DFT results

compound, symmetry, case, functional, remark, result
(11-20)-oriented palladium monotelluride surface, "R3m, #160", 22.1 Å film, vdW-DF-cx, -, density of states within about 0.2 eV of the Fermi energy 0.427 states/eV per atom
Nb2In5, P4/mbm, "(100) surface, 15.0 Å film", DFT (PBEsol), -, density of states within about 0.2 eV of the Fermi energy 0.675 states/eV per atom
W2TiMoTe8, Pmm2, "neutral Cu interstitial, 24-atom cell", rev-vdW-DF2, -, density of states within about 0.4 eV of the Fermi energy 0.327 states/eV per atom
(110)-oriented GaPtGe surface, "F-43m, #216", 10.5 Å film, DFT (PBEsol), -, surface energy per unit area 1.1 J/m^2
InScFr2Br6, "Fm-3m, #225", "Pb_In defect, 1 in 4", r2SCAN meta-GGA, doubtful, substitutional energy 1.2 eV
Ca2PtAu, Amm2, -, CHGNet 0.3.0 (machine-learned potential), -, volume 25 Å³ per atom
(001)-oriented Bi2LaSb2 surface, "Cmcm, #63", 7.1 Å film, DFT (PBEsol), -, average nearest-neighbour interatomic distance 3.149 angstrom; slab thickness between the outermost nuclei 4.972 angstrom; min. internuclear distance 3.052 angstrom
PtTi6Te2, "P-62m, #189", -, DFT (PBEsol), -, volume 18 Å³ per atom
Al6Cu3Co, "P3m1, #156", "Si_Al defect (site 6 of 6), 1 in 18", AM05, -, density of states within about 0.4 eV of the Fermi energy 0.239 states/eV per atom
PbSnSi8Ge8C2, "P1, #1", -, SCAN+rVV10, doubtful: it includes the strain energy of another functional's geometry, ΔHf 0.2 eV atom⁻¹
B2 VRu, Pm-3m, "Ir substituting for V, 1 in 16", r2SCAN meta-GGA, -, density of states within about 0.4 eV of the Fermi energy 1.137 states/eV per atom
NbLaBa2O6, "C2/m, #12", "As_O defect (5-fold site), 1 in 24", HSE06 hybrid DFT, -, calculated max. energy gap near EF 1.394 eV; calculated occupied-unoccupied gap 1.368 eV; net μ_spin per cell 1 μ_B; largest single-site spin moment (m_max) 0.469 μ_B